{"formula": "Cl-terminated α-cristobalite SiO2(101) (4.9 Cl nm⁻²)", "case": "etch step (*O)3SiCl + HCl(g) + H2O(g) → (*O)2SiCl2 + *OH + H2O(g) (HCl breaking the Si-O back bond, with H2O as the proton's relay), supercell cross-section 1.63 nm²", "xc": "r2SCAN+rVV10", "zero-point correction to the activation barrier (from the adsorbed state) [eV]": 0.09, "zero-point correction to the transition-state energy (relative to the separated reactants) [eV]": 0.20, "zero-point correction to the co-adsorption energy of both molecules before reaction [eV]": 0.12, "zero-point correction to the reaction energy (from the separated reactants to the separated products) [eV]": 0.13}
{"formula": "clean Ge(001)-(2×1) apart from the reaction site", "case": "reaction SiH2Cl* → SiHCl* + H* (decomposition of an adsorbed fragment; the group's H moves to a surface Ge atom that is three or more bonds from its site, and its Si atom bonds to a surface Ge atom that is two bonds from its site) at the two atoms of one dimer (Ge-SiH2Cl and Ge-Cl), periodic surface cell, 2.56 nm²", "xc": "r2SCAN+rVV10", "remark": "other bonds change too; the reference surface relaxed to a lower form", "zero-point correction to the activation barrier [eV]": -0.08}